{"formula": "bare W(110) surface", "case": "reaction Ru(tmm)(CO)3 → Ru(tmm)(CO)2* + CO* (Ru(tmm)(CO)3 = tricarbonyl(trimethylenemethane)ruthenium) at a full inhibitor layer of butanal (bound by butanal → C4H7O* + ½ H2; 4.0 per nm²), less one molecule per cell,, slab cell with a surface area of 1.48 nm²", "xc": "rev-vdW-DF2//r2SCAN+rVV10", "remark": "not checked against measurements; the inhibitors move aside, over an unknown barrier; the top may be a constrained point on the way into the layer; the top may be too high", "energy of the transition state with respect to the separated reactants [eV]": 0.56}
{"formula": "a-HfO2 with a surface OH coverage of 6.7 per nm²", "case": "reaction O-H* + HfCl4 → O-HfCl3* + HCl at a full inhibitor layer of benzotriazole (bound by benzotriazole + OH* → C6H4N3* + H2O; 4.2 per nm²), less one molecule per cell,, slab cell with a surface area of 1.19 nm²", "xc": "optB88-vdW//r2SCAN+rVV10", "remark": "not checked against measurements; an unconfirmed saddle; one patch of a glass that a learned potential made", "energy of the transition state with respect to the separated reactants [eV]": -0.09, "activation energy Ea referenced to the adsorbed state [eV]": 1.08, "ETS(inhibited) − ETS(uninhibited), each at its best site [eV]": 1.40}
{"formula": "a-SiO2 with a surface OH coverage of 4.1 per nm²", "case": "reaction O-H* + Ru(EtCp)2 → O-Ru(EtCp)* + EtCpH (Ru(EtCp)2 = bis(ethylcyclopentadienyl)ruthenium) at a full inhibitor layer of 2,2,6,6-tetramethyl-3,5-heptanedione (enol) (bound by Hthd + OH* → C11H19O2* + H2O; 1.4 per nm²), 1.45 nm² supercell, gas pressure 10 Pa", "xc": "transition-state theory on optB88-vdW//r2SCAN+rVV10", "remark": "not checked against measurements; one patch of a glass that a learned potential made; the reference layer relaxed to a lower form; the slab has a lower form; with estimated vibrations", "log₁₀ of the net reaction rate per surface site (s⁻¹) at 150 °C, side reactions ignored": -27.4, "log₁₀ of the net reaction rate per surface site (s⁻¹) at 250 °C, side reactions ignored": -22.6, "log₁₀ of the net reaction rate per surface site (s⁻¹) at 350 °C, side reactions ignored": -19.4}
{"formula": "bare TiN(100)", "case": "tris(methylcyclopentadienyl)yttrium adsorbed on a full inhibitor layer of butanethiol (bound by BuSH → C4H9S* + ½ H2; 5.6 per nm²), 1.78 nm² cell, gas at 10 Pa", "xc": "transition-state theory on optB88-vdW//r2SCAN+rVV10", "remark": "not checked against measurements; its electronic state is in doubt; the reference layer relaxed to a lower form; with estimated vibrations", "log10 of the equilibrium site occupancy (fraction of sites) by the intact molecule at 250 °C, neglecting reactions": -7.9}
{"formula": "bare Ru(0001) surface", "case": "bis(2,4-dimethylpentadienyl)ruthenium adsorbed on a full inhibitor layer of (dimethylamino)trimethylsilane (bound by SiMe3(NMe2) → SiC5H14N* + ½ H2; 1.9 per nm²), 1.57 nm² supercell, gas pressure 10 Pa", "xc": "transition-state theory on r2SCAN+rVV10", "remark": "not checked against measurements; with estimated vibrations", "log10 of the equilibrium site occupancy (fraction of sites) by the intact molecule at 250 °C, neglecting reactions": -9.1}